Calculations on Pd2Si (space group #225) with r2SCAN yield a D_calc of 8.709 g cm⁻³, a ⟨d_NN⟩ of 2.462 Å, a unit-cell edge length a of 5.685 Å and a shortest Pd–X distance (X any atom) of 2.462 Å. Measurements on Pd2Si (P-62m) find a density of 9.59 g/cm³. Calculations on Cs3Na3P2 (space group R-3m) with PBEsol yield a CBM effective mass of 0.15 m_0.